DFT results

Rb₅Ba₂MnSi₂ (space group Amm2)
functional: DFT-r2SCAN
magnetic moment: 0.0 μB/atom

LiLaAgZn (space group F-43m)
functional: DFT-r2SCAN
magnetic moment: 0.0 μB/atom

NaMnO₂ (sodium manganese dioxide) (space group Pnnm)
functional: r2SCAN+U+rVV10
magnetic moment: 0.0 μB/atom

Ba₅CdSn₃ (space group P6₃/mcm)
functional: DFT-r2SCAN
magnetic moment: 0.0 μB/atom